DFT results

formula, space group, system, experiment, theory, remark, result
O3TiW, C2/m, -, -, GGA-PBEsol, -, V/N 10.4 Å³ per atom
Bi2Sb2Te3, R-3m, "(11-20) surface, 8.7 Å film", -, PBEsol+D3(BJ), -, theoretical energy band gap 0.18 eV
FeCo2Si, Fm-3m, -, saturation moment per atom = 1.48 μB (full Heusler), GGA-PBEsol, -, magnetic moment 1.30 μ_B/atom
VPt3S2Se6, -, "P substituting for S (next to 3 Pt) in a sheet, 1 in 6", -, r²SCAN, -, "a-axis length 3.625 Å; unit cell dimension b 12.28 Å; thickness t measured between outermost atomic centres 3.146 Å; doped-site bond distance d_avg, averaged over the 3 nearest neighbours 2.335 Å; change in the in-plane area per atom 0.534 %"
At2Pb, P63mc, "freestanding sheet, 1L nanosheet", -, r²SCAN+rVV10, -, hole effective mass (harmonic mean over directions) 0.970 m_e
LaFeIrSi2, I-4m2, "(100) surface, 6.1 Å film", -, GGA-PBEsol, doubtful, magnetic moment 0.23 μ_B/atom
CrN2NbW2, P4mm, -, -, PBEsol+DMFT, -, maximum PM-phase persistent d-shell moment 1.633 μ_B; largest instantaneous d-electron local moment 2.373 μ_B
Na2TiF6 (sodium hexafluorotitanate), P-31m, "neutral interstitial Li atom (Li_i), 27-atom supercell, referenced to the pure elements", -, r²SCAN, -, energy of formation -1.84 eV